{"compound": "Nb₅Mo₃C₄", "space_group": "Cm, No. 8", "method": "r²SCAN", "mean nearest-neighbour (NN) distance of molybdenum for a coordination number of 3 [angstrom]": 2.130, "mean nearest-neighbour (NN) distance of niobium for a coordination number of 3 [angstrom]": 2.179}